{"compound": "PbCd2Se2Te", "space_group": "P3m1", "method": "PET-OMAD-S (machine-learned potential)", "remark": "without LO-TO splitting", "top zone-centre optical mode [cm^-1]": 145}
{"compound": "BaFeSb2O6", "space_group": "R3", "method": "PBEsol", "remark": "without LO-TO splitting", "top zone-centre optical mode [cm^-1]": 598}
{"compound": "TiNbRh6In4", "space_group": "Cmmm", "method": "PBEsol", "remark": "without LO-TO splitting", "top zone-centre optical mode [cm^-1]": 299}
{"compound": "C14H22Cl2Cu2N4O2", "space_group": "P-1", "system": "at 4 GPa", "method": "r2SCAN+D3(BJ)", "remark": "without LO-TO splitting", "top zone-centre optical mode [cm^-1]": 3301}
{"compound": "InGa2Al2P5", "space_group": "I-4m2", "method": "PET-OMat-S (machine-learned potential)", "remark": "without LO-TO splitting", "top zone-centre optical mode [cm^-1]": 443}
{"compound": "KInI3", "space_group": "R-3", "method": "N12", "remark": "without LO-TO splitting", "top zone-centre optical mode [cm^-1]": 111}
{"compound": "ZrRuCoIn", "space_group": "F-43m", "method": "MACE-MPA-0 (machine-learned potential)", "remark": "without LO-TO splitting", "top zone-centre optical mode [cm^-1]": 197}
{"compound": "TaF3Br", "space_group": "C2/m", "method": "SevenNet-0+D3(BJ) (machine-learned potential)", "remark": "doubtful: it relaxed to a cell whose proportions differ from the given one's by over 8%; without LO-TO splitting", "top zone-centre optical mode [cm^-1]": 623}
{"compound": "NaCaCoH6", "space_group": "F-43m", "method": "PBEsol", "remark": "without LO-TO splitting", "top zone-centre optical mode [cm^-1]": 1876}
{"compound": "Co4Pd3Pt2", "space_group": "C2/m", "method": "PET-OMat-S (machine-learned potential)", "remark": "without LO-TO splitting", "top zone-centre optical mode [cm^-1]": 219}
{"compound": "Cr3Rh13", "space_group": "Amm2", "method": "PET-OMat-S (machine-learned potential)", "remark": "without LO-TO splitting", "top zone-centre optical mode [cm^-1]": 239}
{"compound": "TiMo2Si3C6", "space_group": "P3m1", "method": "PET-OMat-S (machine-learned potential)", "remark": "without LO-TO splitting", "top zone-centre optical mode [cm^-1]": 758}
{"compound": "Mn4PdPtNi4", "space_group": "P4/m", "method": "PBEsol", "remark": "without LO-TO splitting", "top zone-centre optical mode [cm^-1]": 286}
{"compound": "ZrMoSn2S8", "space_group": "C2/m", "method": "PET-MAD-S 1.6 (machine-learned potential)", "remark": "without LO-TO splitting", "top zone-centre optical mode [cm^-1]": 350}
{"compound": "SnWO5", "space_group": "C2", "method": "MACE-MPA-0 (machine-learned potential)", "remark": "without LO-TO splitting", "top zone-centre optical mode [cm^-1]": 892}
{"compound": "Ce2Ru2Al2C", "space_group": "C2/m", "method": "PET-OMat-S (machine-learned potential)", "remark": "without LO-TO splitting", "top zone-centre optical mode [cm^-1]": 830}